Simulation summary

Calculations on a Si dangling bond (backed by three O) with added SH near the interface of SiO2 on Si0.75Ge0.25(001) strained to Si (3.6 angstroms inside the SiO2 (amorphous) from interface 2) with HISS (remark: one site in one model; the site was built around H, so may be tight; a lower structure may be missing; its depth differs with its charge; not checked against measurements) yield a passivation reaction energy (negative if exothermic) exchanging atoms with orthorhombic S8 and H2 molecules (Fermi level at mid-gap of Si0.75Ge0.25) of -2.77 eV and a reaction energy of passivation by H2S with 1/2 H2 released (negative if exothermic), EF at mid-gap of Si0.75Ge0.25 of -2.28 eV.
Calculations on Ge on Al's site next to Ge on Al's site in alpha-Al2O3 (R-3c) (charge +1, spin 1/2, about C3 symmetry, nucleus: O with 3 Al at 1.85 to 2.00 Å and 1 Ge at 1.89 Å, 1.89 Å from the atom with the most spin, mean of 3 alike) with DD-PBE0 on HSE06 geometries (remark: this charge is never the stable one) yield an a_iso(¹⁷O) of -128 MHz, an A_dip(¹⁷O) (A∥ = A_iso + 2A_dip) of -19.1 MHz and a site spin magnetisation (Voronoi-cell integration) of 0.110 electrons.
Calculations on La2O3(0001) (hexagonal), starting from the bare surface, with 1.7 O per square nanometre exchanged for 2 Br apiece (surface area of 1.20 nm² per cell) with r²SCAN+rVV10 yield a mean Bader charge of added Br bonded to 3 La of -0.73 e and an average Br-La distance for added Br with 3 bonded La neighbors of 3.129 angstrom.
Calculations on a top Zr atom (originally bonded to 6 F) carrying 1 H (the surface has 1 F fewer) on non-crystalline ZrF4 (surface area of 1.39 nm² per cell) with r²SCAN+rVV10 (remark: one site of one small amorphous model) yield a Bader charge of the Zr atom of 2.81 e, a displacement of the Zr atom away from the surface of -0.34 angstrom, a bond length from the Zr atom to its nearest bonded surface atom of 2.04 angstrom and a number of bonds anchoring the zirconium atom to the surface that remain of 5.
Calculations on the polar Pca2₁ phase of ZrO2 with 6.25 cat.% Zn and 6.25 cat.% W (fully relaxed, single Zr28Zn2W2O64 SQS) with r²SCAN+rVV10 yield a volume per cation site of 33.59 Å3 and a mean polar displacement of the anions from their fluorite sites of 0.273 angstrom.
With r²SCAN, we obtain for a free-standing 1.36 nm diameter [010] nanowire of titanium monosilicide (TiSi) (Pnma) (Ti18Si18 per period, 36 atoms in total) (remark: magnetic here, unlike the bulk, perhaps spuriously; functionals differ widely on its moments; another spin state competes) a N(EF) of 0.473 states/(eV atom).
With LC-ωPBE-D3(BJ)/SMD//B3LYP-D4, we obtain for the splitting of the SiH2-Si bond by NH2O⁻ at a (100)-type edge atom of a water-solvated ten-atom silicon cage with dangling bonds saturated by hydrogen (3 additional explicit H₂O, etchant at 1 mol L⁻¹, associative reaction path) (remark: this method missed its lab check) a relative Gibbs energy of TS4 (hydrogen transfer, 25 °C, separated reactants taken as zero) of 70.2 kJ/mol and a product-complex free energy at 25 °C, referenced to the free reactants of -30.1 kJ/mol.
Calculations on anatase TiO2 with 1 Zn for Ti and 2 Ta for Ti in 16 formula units (lowest arrangement found, stress-free, space group P-4m2) with r²SCAN+rVV10 (remark: not checked against measurements) yield a fraction of O character at the top of the valence band of 0.68, a fraction of Zn character at the top of the valence band of 0.23, a fraction of Ta character at the top of the valence band of 0.06 and a titanium character of the conduction-band-edge states of 0.97.
With RPBE//rev-vdW-DF2, we obtain for the reaction Si3H8* → SiH3SiH2* + SiH3* on Si-terminated C54-TiSi2(111) precovered with 5.9 I per nm² (1.36 nm² cell) (remark: the layer has a lower arrangement that the search missed; the layer rearranges into a higher form than its reference, and a lower one may exist) a transition-state energy referenced to the vapor-phase reactant of 2.43 eV.
Calculations on a Nb(Hf)-Y(Hf) pair in monoclinic hafnium oxide (P21/c) (charge -1, spin 1/2, about C1 symmetry, nucleus: Nb with 7 O at 2.00 to 2.26 Å, part of the defect and with the most spin) with HSE06 (remark: transition-metal guests' couplings missed their lab check; the orbital term is left out, and may be large) yield an axial part (A∥ − A_iso)/2 of the niobium-93 hyperfine tensor of -97.1 MHz.
Calculations on the etch step (*N)SiF3 + HF(g) + H2O(g) → *NH + H2O(g) + SiF4(g) (HF breaking the last Si-N back bond, with H2O as the proton's relay; once the site has reacted with 2 HF) on (0001) surface of β-Si3N4 terminated by F (6.0 nm⁻²) and NH (6.0 nm⁻²) (simulation cell of 1.50 nm²) with HSE06-D3(BJ)//r²SCAN+rVV10 with a ωB97M-V cluster correction (remark: r2SCAN+rVV10 missed its lab check on barriers) yield an Ea (from the adsorbed state) of 1.36 eV, an ETS (relative to separated reactants) of 0.42 eV and an energy barrier for the back reaction from the adsorbed product complex of 1.91 eV.
Calculations on solid Co(C19H29Si) (C19H29Si has SMILES CC1=C(C)C(C[Si]([c-]2cccc2)(C(C)C)C(C)C)=C1C) (molecular crystal, SG P21/c, 4 f.u./primitive cell) with r²SCAN+rVV10//rev-vdW-DF2 (remark: the same calculation in rev-vdW-DF2 missed its lab check on differences between like compounds) yield a vibrationless sublimation energy Δ_subE at 0 K of 122.0 kJ/mol and an enthalpy of sublimation at 298 K, estimated as the static sublimation energy minus 2RT of 117.1 kJ/mol.
With r²SCAN ΔSCF on r²SCAN+rVV10 geometries, we obtain for an O atom (bonded to H and P; donating an H bond to O; one of 2 alike) of intact adsorbed BuPO3H2 on (2×2)-O_hcp/Ru(0001) at θ_O = 0.25 (surface concentration Γ = 0.57 nm⁻²) (remark: its lab check passed, but had no case like this) an O 1s core-level binding energy relative to EF (calibrated against one experimental peak) of 532.74 eV.
Calculations on a Cl atom (bonded to Al of the surface) of the adsorbed product of the step SiCl4 → SiCl3* + Cl* on pristine Al(111) (surface concentration Γ = 0.91 nm⁻²) with r²SCAN ΔSCF on r²SCAN+rVV10 geometries (remark: its lab check passed, but had no case like this; the product may have lower forms) yield a Cl 2p3/2 core-level binding energy relative to EF (calibrated against one experimental peak) of 198.00 eV.
Calculations on Al(N(CH3)2)2(acac) adsorbed on Al-terminated Ni2Al3(10-11) (acac: acetylacetonate) with optB88-vdW//rev-vdW-DF2 (remark: the same calculation in rev-vdW-DF2 missed its lab check on binding energies) yield an adsorption free energy in the harmonic approximation at 200 °C and 10 Pa of -1.98 eV, an adsorption free energy in the harmonic approximation at 300 °C and 10 Pa of -1.62 eV and an adsorption free energy in the harmonic approximation at 400 °C and 10 Pa of -1.26 eV.
With PBEsol on r²SCAN+rVV10 geometries, we obtain for a slab model of the orthorhombic Pca21 Hf0.5Zr0.5O2 (111) surface (free-standing, 6 cation layers) (P along c, Hf/Zr alternating planes, 1×2, +P face capped with 2 OH⁻ and −P face with 2 H⁺, 2×La_Hf and 1×V_O per 91 Å² cell, dopants in the topmost cation layer at the OH⁻-capped +P face) (remark: the same calculation in r2SCAN+rVV10 missed its lab check; includes a lasting rearrangement of the host) a segregation energy relative to the film center (negative if favorable) of -2.184 eV per La.
With RPBE//r²SCAN+rVV10, we obtain for the reaction SiH3CH3(g) → SiH2CH3* + H* (dissociative adsorption; SiH2CH3 goes to the Ge atom and H to the B atom) at the two atoms of one dimer (bare Ge and bare B) on clean Ge(001)-(2×1) (A = 2.56 nm² per surface cell) (remark: r2SCAN+rVV10 missed its lab check on barriers; a barrierless path may exist; a higher saddle may lie on the way; a lower path may exist; the saddle covers only a later part of the step; the saddle covers only part of the step; the saddle may be that of another motion) a reverse barrier height Eb,rev of 1.15 eV.
Calculations on MgZnO2 (Pmc21) with 12.5% of the Zn sites occupied by Nb (2.6×10²¹ cm⁻³) (long-range-ordered alloy, q = 0 dopant with periodic images, r2SCAN lattice of the undoped host, site point group m, no SOC) with LAK on r²SCAN geometries (remark: not checked against measurements; the host is distorted throughout the cell; another form is close in energy, and other methods may prefer it) yield a calculated mean energy of the lowest majority-spin impurity band in the gap above the valence band edge of 2.78 eV, a calculated bottom of the lowest majority-spin impurity band in the gap, above the valence band edge of 2.21 eV, a calculated maximum energy of the lowest majority-spin defect band in the gap above the valence band edge of 2.98 eV, an occupation of the lowest in-gap majority-spin impurity band of 100 %, a localization on Nb of the lowest majority-spin impurity band in the gap of 5 % and a localisation on the atoms neighbouring Nb of the lowest majority-spin in-gap impurity band of 2 %.
Calculations on Rh on Ir's site at the 1/2⟨110⟩ edge dislocation in iridium (Ir) (Fm-3m) (b = 1/2⟨110⟩, line direction ⟨112⟩, slip plane (111), defect spacing of 9.4 Å along the line) with r²SCAN on PBEsol geometries (remark: this method missed its lab check in other metals) yield a binding energy to the dislocation (positive = attractive) of 0.11 eV.
With RPBE//rev-vdW-DF2, we obtain for N* on Al/Cu-terminated η2-CuAl(001) (b < c < a) (in-plane cell area 1.23 nm²) (remark: not checked against measurements; the surface itself rearranges; may be far too high, as forms that rebuild the surface were set aside) an integral formation energy per adsorbate at 8.1 nm⁻², referred to gaseous N2 of -0.34 eV.
With G0W0@ωB97X-D3(BJ)//ωB97X-D3(BJ), we obtain for gaseous Ga(C5Me5) (name: (pentamethylcyclopentadienyl)gallium) (remark: not checked against measurements) a vertical ionization energy from occupied level 2 (counted from the HOMO, degenerate levels as one) of 8.3 eV, a vertical ionization energy from occupied level 3 (counted from the HOMO, degenerate levels as one) of 11.6 eV, a vertical ionization energy from occupied level 4 (counted from the HOMO, degenerate levels as one) of 12.5 eV, a vertical ionization energy from occupied level 5 (counted from the HOMO, degenerate levels as one) of 12.7 eV, a vertical ionization energy from occupied level 6 (counted from the HOMO, degenerate levels as one) of 13.3 eV and a vertical ionization energy from occupied level 7 (counted from the HOMO, degenerate levels as one) of 13.9 eV.
Calculations on an H atom (of a hydroxyl; nearest O at 0.983 and 1.95 Å; its O has In at 2.22 Å (which has 6 O), In at 2.25 Å (6 O), In at 2.37 Å (6 O)) at interstitial H (charge +1; as a hydroxyl; nearest metals In at 2.7 Å, In at 2.8 Å, Zn at 2.8 Å, In at 2.9 Å and In at 3.1 Å) in non-crystalline In-Zn oxide of metal composition In:Zn = 2:1 with r²SCAN (remark: such values missed their lab check, which had only other elements; a learned potential made the glass) yield a ²H quadrupole coupling constant C_Q of 0.243 MHz and a quadrupolar asymmetry of 0.03.
With G0W0@ωB97X-D3(BJ)//ωB97X-D3(BJ), we obtain for gaseous Mo(SiH3)F5 (name: pentafluoro(silyl)molybdenum) (remark: not checked against measurements) a vertical ionization energy from occupied level 1 (counted from the HOMO, degenerate levels as one) of 10.8 eV, a vertical ionization energy from occupied level 2 (counted from the HOMO, degenerate levels as one) of 13.5 eV, a vertical ionization energy from occupied level 3 (counted from the HOMO, degenerate levels as one) of 13.7 eV, a vertical ionization energy from occupied level 4 (counted from the HOMO, degenerate levels as one) of 14.2 eV, a vertical ionization energy from occupied level 5 (counted from the HOMO, degenerate levels as one) of 14.8 eV and a vertical ionization energy from occupied level 6 (counted from the HOMO, degenerate levels as one) of 15.2 eV.
Calculations on interstitial H at the As core of the perfect 60° dislocation in gallium arsenide (GaAs) (F-43m) (Burgers vector 1/2⟨110⟩, line along ⟨110⟩, glide plane (111), core structure: glide set, with a 5/7 ring and a single period, one defect per 16.0 Å of line) with HSE06 on r²SCAN geometries (remark: not checked against measurements) yield a most stable charge state at the dislocation core with the Fermi level at mid-gap of 1 e, a lowest-formation-energy charge state in the bulk crystal, EF at midgap of 1 e and a bulk defect level (+1/-1) above Ev of 0.92 eV.
With DD-PBE0 on HSE06 geometries, we obtain for an As(N)-Mn(Ga) pair in wurtzite gallium nitride (P63mc) (charge +1, spin 3/2, about Cs symmetry, nucleus: Ga with 4 N at 1.93 to 1.95 Å, 3.29 Å from the atom with the most spin, mean of 2 alike) a site spin magnetisation (Voronoi-cell integration) of 0.011 electrons.
With LAK on r²SCAN geometries, we obtain for an O atom (bonded to 1 Ga and 2 Zn; 3.50 Å from the defect) at an O vacancy with one H 2.2 Å away (charge -1; as H on metal; the missing O was bonded to 1 Ga and 3 Zn; the metals nearest to the vacant site are Zn at 1.5 Å, Zn at 1.9 Å, Zn at 2.1 Å, Ga at 2.3 Å and Ga at 3.4 Å) in amorphous Ga-Zn oxide (Ga:Zn = 1:1) (remark: such values missed their lab check; a learned potential made the glass; the structure isn't a minimum in HSE06; metals trap two of the electrons) a ¹⁷O quadrupolar coupling constant C_Q of 3.94 MHz.
Calculations on an O atom (bonded to 1 In and 3 Ga; to 1 In and 2 Ga without the defect; 3.57 Å from the defect) at interstitial H (charge -1; as a hydroxyl; nearest metals Ga at 2.5 Å, Ga at 2.5 Å, Ga at 2.6 Å, Ga at 2.6 Å and Ga at 3.0 Å) in amorphous In-Ga oxide (In:Ga = 1:5) with HSE06 on r²SCAN geometries (remark: such values missed their lab check; a learned potential made the glass; metals trap two of the electrons, and in HSE06 such forms are almost never as stable as charge +1) yield a ¹⁷O quadrupolar coupling constant C_Q of -3.39 MHz.
With r²SCAN+rVV10, we obtain for an m-Hf0.5Zr0.5O2 (011) slab in vacuum (P21/c, 8 cation layers) (alternating Hf and Zr planes, 3 NH3 adsorbed per 38 Å² cell on each surface) (remark: not checked against measurements; sensitive to the arrangement of H) an average bond length of NH2 bonded to 1 cation on the surface with the lower vacuum level of 2.18 angstrom, an average NH2 Bader charge on the termination with the lower vacuum level (species bound to 1 cation) of -0.67 e, an average bond length of NH3 bonded to 1 cation on the surface with the lower vacuum level of 2.43 angstrom, an average NH3 Bader charge on the termination with the lower vacuum level (species bound to 1 cation) of 0.02 e, a ⟨dM–O⟩ for μ_3-O at the lower-E_vac surface of 2.11 angstrom and an average Bader charge of O bonded to 3 cations at the surface with the lower vacuum level of -1.31 e.
With r²SCAN with half a core hole, we obtain for an O atom (neighbours Ga at 1.92 Å (which has 3 O), In at 2.15 Å (5 O), In at 2.23 Å (6 O), In at 2.39 Å (6 O); 3.2 Å from the defect) at an O vacancy (charge 0; the missing O was bonded to 1 In, 1 Ga and 1 Zn; nearest metals Ga at 1.5 Å, In at 1.9 Å, Zn at 2.5 Å, Ga at 3.4 Å and Zn at 3.5 Å) in amorphous phase of In-Ga-Zn-O with 2:1:1 cation stoichiometry (remark: such values missed their lab check; a learned potential made the glass) an O K-edge absorption onset shift relative to the same atom without the defect of -0.25 eV and an O K-edge absorption centroid shift relative to the same atom without the defect of 0.02 eV.
With HSE06, we obtain for Ge on Al's site next to Li on Al's site in wurtzite AlN (P63mc) (charge +1, spin 1, about C1 symmetry, nucleus: Al with 4 N at 1.86 to 1.90 Å, 4.61 Å from the atom with the most spin) (remark: the ground state is unsure) a quadrupole coupling constant CQ(²⁷Al) of -4.00 MHz, a η_EFG of 0.70, a site spin magnetisation (Voronoi-cell integration) of -0.002 electrons, a PAW-sphere s spin population of the atom of -0.003 electrons, an atomic p spin population ρp (PAW sphere) of -0.005 electrons and a d-orbital spin population in the atom's PAW sphere of 0.004 electrons.
Calculations on a substitutional nitrogen impurity (N_O) in amorphous In-Ga-Zn-O of composition In:Ga:Zn = 4:1:1 (on a threefold-coordinated O site with In neighbors at 2.04, 2.09 and 2.12 Å in the pristine host) with r²SCAN (remark: a learned potential made the glass; not checked against measurements, and a related check on crystals missed; a single hole may be bound too weakly; one site in one model) yield a defect correlation energy U_eff of 0.16 eV.
Calculations on a Mo atom (in C6MoO6; bonded to 6 C, and to 2 Ta of the surface) of reacted Mo(CO)6 (split into C5MoO5 (on Ta) and CO (on Ta)) on bare θ-TaN(0001), ending in Ta (surface concentration Γ = 1.12 nm⁻²) with RPBE ΔSCF on r²SCAN+rVV10 geometries (remark: its lab check passed, but had no case like this; the surface is metastable, as it has a lower form; its calibration, in a metal, may not carry over; other products may be lower; less sure for a transition metal in a compound) yield a Mo 3d5/2 core-level binding energy relative to EF (calibrated against one experimental peak) of 227.99 eV.